[HSE06-D3(BJ)//r²SCAN+rVV10] AlAs(110), otherwise clean, reaction CH3* + H* → CH4(g) (recombinative desorption) at two bonded surface atoms (Al-CH3 and As-H), periodic cell with a 1.36 nm² cross section (remark: not checked against measurements): E(separated products) − E(initial state) = 0.12 eV, ΔE_rxn to the adsorbed products, prior to product desorption = -0.13 eV, energy required to desorb the gaseous product = 0.25 eV
[HSE06-D3(BJ)//r²SCAN+rVV10] hydroxylated α-Al2O3(0001), with 15.3 bridging OH per nm², reaction O-H* + (O)2ZrCl2* → (O)3ZrCl* + HCl (later ligand exchange; following O-H* + ZrCl4 → O-ZrCl3* + HCl and then O-H* + O-ZrCl3* → (O)2ZrCl2* + HCl; the grafted Zr is bonded to two O and one OH of the surface), 1.37 nm² cell (remark: not checked against measurements; other bonds change too): ΔE to the non-interacting products (reaction energy) = 1.57 eV
[ωB97M-V//r²SCAN+rVV10 with a CCSD(T) cluster correction] a-SiO2 with 4.1 OH/nm², reaction O-H* + O-SnBr3* → (O)2SnBr2* + HBr (later ligand exchange; following O-H* + SnBr4 → O-SnBr3* + HBr; the grafted Sn is bonded to one O of the surface), 1.45 nm² slab cell (remark: not checked against measurements; one patch of a glass that a learned potential made): ΔE to the non-interacting products (reaction energy) = 1.20 eV, surface reaction energy excluding product desorption = 0.83 eV, ΔE_des of the gaseous product = 0.37 eV
[r²SCAN+rVV10] otherwise uncovered germanium (001) surface with 2×1 periodicity, reaction GaCl2* → GaCl* + Cl* (decomposition of an adsorbed fragment; the group's Cl moves to a surface Ge atom that is two bonds from its site, and its Ga atom bonds to a surface Ge atom that is two bonds from its site) at the two atoms of one dimer (Ge-GaCl2 and Ge-Cl), 2.56 nm² slab cell (remark: not checked against measurements): energy of reaction to the product, lowest-energy site found = -0.28 eV
[RPBE//rev-vdW-DF2] the reaction CH2C* → CHC* + H* on Rh(100) (remark: not checked against measurements): ΔEr (each adsorbed species calculated separately) = -0.04 eV
[r²SCAN+rVV10//rev-vdW-DF2] the reaction Ir(PF3)* → Ir* + PF3* on Si-terminated IrSi(011) (axes b < a < c) precovered with 10.2 P per nm², 1.57 nm² cell (remark: this method puts whole depositions too far uphill; the surface itself rearranges; the layer rearranges into a higher form than its reference, and a lower one may exist; an adsorbed state may be short-lived): ΔEr (each adsorbed species calculated separately) = 1.41 eV
[optB88-vdW//rev-vdW-DF2] elementary step RuCl2(CO)3* → RuCl(CO)3* + Cl* at the Al/Ru-terminated (110) surface of RuAl (remark: this method puts whole depositions too far uphill): ΔEr (each adsorbed species calculated separately) = -0.69 eV
[rev-vdW-DF2] the reaction CH3N(CH2)CH3* → CH3N(CH)CH3* + H* on Al/Cu-terminated θ-CuAl2(101) (remark: not checked against measurements): ΔEr (each adsorbed species calculated separately) = 0.51 eV
[rev-vdW-DF2//r²SCAN+rVV10] otherwise Cl-terminated Si(001)-(2×1), reaction F* + H* → HF(g) (recombinative desorption) at the two atoms of one dimer (Si-F and Si-H), periodic cell with a 2.36 nm² cross section (remark: not checked against measurements): E(separated products) − E(initial state) = 2.92 eV, ΔE_rxn to the adsorbed products, prior to product desorption = 2.41 eV, energy required to desorb the gaseous product = 0.51 eV
[rev-vdW-DF2] AlCl3I* → AlCl2I* + Cl*, Al/Cu-terminated η2-CuAl(001), axes b < c < a (remark: this method puts whole depositions too far uphill): ΔEr (each adsorbed species calculated separately) = -0.20 eV
[rev-vdW-DF2//r²SCAN+rVV10] clean GaP(110), reaction In(CH3)3(g) → In(CH3)2* + CH3* (dissociative adsorption; In(CH3)2 goes to the P atom and CH3 to the Ga atom) at two bonded surface atoms (bare Ga and bare P), 1.25 nm² cell (remark: not checked against measurements): reaction energy ΔE (separated reactants → product) = -1.60 eV
[optB88-vdW//rev-vdW-DF2] H2O* dissociation into OH* + H* on the Ir(211) surface at an acac coverage of 1.6 nm⁻², 1.82 nm² cell, acac: acetylacetonate (remark: not checked against measurements; the layer rearranges into a lower form than its reference; the layer has a lower arrangement that the search missed; the search may have missed a lower arrangement of the layer): ΔEr (each adsorbed species calculated separately) = -0.48 eV